Computed values

r2SCAN predicts that tetragonal C1 Fe1 Mn2 Sn1 (P4/mmm) (ε_[100] = +3%, uniaxial) has a DOS within ~0.2 eV of E$_F$ of 0.668 states/eV per atom, a degree of spin polarisation around E$_F$ of -48.59 % and a maximum spin magnetic moment on a single atom of 3.031 Bohr magnetons.
PBEsol gives tetragonal Al1 Ca1 La1 O4 (I4mm) a static dielectric constant κ of 22.9.